compound; space group; theory; result
Hf5Mn4Ni; P4/mmm, #123; r²SCAN; maximum spin moment within an atomic sphere 3.46 Bohr magnetons
palladium(II) fluoride; Pa-3, #205; r²SCAN; "maximum spin moment within an atomic sphere 1.36 Bohr magnetons; average spin splitting in the highest 1 eV of occupied states 0.043 eV; average spin splitting within 1 eV above the conduction band minimum 0.020 eV; min E(other magnetic orders) − min E(altermagnetic orders) 2.9 meV per magnetic atom"
ScVSn; P4/nmm, #129; r²SCAN; maximum spin moment within an atomic sphere 1.95 Bohr magnetons
Fe4OF6; C2/c, #15; r2SCAN+U; "maximum spin moment within an atomic sphere 3.49 Bohr magnetons; min E(other magnetic orders) − min E(altermagnetic orders) -1.5 meV per magnetic atom"
Cs2PuO4; I4/mmm, #139; r2SCAN+U; maximum spin moment within an atomic sphere 1.86 Bohr magnetons
V2Cr2Al; R-3m, #166; r²SCAN; maximum spin moment within an atomic sphere 2.05 Bohr magnetons
Cs2RuBr2Cl4; I4/mmm, #139; r2SCAN+rVV10; maximum spin moment within an atomic sphere 1.36 Bohr magnetons
Fe2(CO3)3; R3, #146; r2SCAN+U; maximum spin moment within an atomic sphere 4.01 Bohr magnetons